Computed values

HSE06 predicts that C24H56BiI9N4 in P-1 (+3% uniaxial strain along [010], other dimensions held) (remark: doubtful: the cell may not be fully relaxed) has a uniaxial stress (tension positive) of 0.088 GPa.